First-principles data

Compound  Space group  Functional  Remark  Enthalpy of mixing ΔH_mix from the C2/m end members Pb2CdO2Cl2 and Pb2CdO2Br2 [meV/atom]
Pb2CdO2BrCl  P-1, no. 2  LDA  doubtful: it includes the strain energy of another functional's geometry  1.888